{"formula": "AgHg₂AsCl₂", "sg": "I-42d", "xc": "hybrid DFT (HSE06)", "theoretical band gap [eV]": 1.84}
{"formula": "Tb₃Pd₄In", "sg": "P4/mmm", "xc": "DFT (r2SCAN)", "formation energy per atom [eV/atom]": -0.85}
{"formula": "Li₃Pd₃InGa₂Ge₃", "sg": "Pbam", "xc": "DFT (r2SCAN)", "formation energy per atom [eV/atom]": -0.43}
{"formula": "Bi₂PoTe₂", "sg": "R-3m", "xc": "r²SCAN+rVV10", "magnetization M [μB/atom]": 0.00}